Compound	Symmetry	Case	Method	Result
Ga4PAsSb2	Pm	-2.4% uniaxial strain along [100]	DFT (PBE)	average volume per atom 26 Å³ per atom
PbCdSSe	R3m	-	PET-OMAD-S (machine-learned potential)	formation energy per atom -0.5 eV per atom
GaSe	-	freestanding sheet	r2SCAN meta-GGA	electron affinity χ 3.4 eV
CdZnTe2	P-4m2	-2% biaxial strain in the (001) plane	DFT (PBE)	strain along the (001) plane normal 2.305 %
Al4P3As	Cm, no. 8	-	SevenNet-0 (machine-learned potential)	average volume per atom 21 Å³ per atom
InGaAs2	Aem2, no. 39	-	DFT-LDA	E − E(Pmn21 ordering) -3.126 meV/atom
TaVO5	Pm, no. 6	under 4.5 GPa pressure	DFT (PBEsol)	theoretical E_g^dir 1.347 eV
BaSrVSnO6	P3m1	-	MACE-MPA-0 (machine-learned potential)	lowest ω_opt(Γ) (< 0 if imaginary) -123.4 cm-1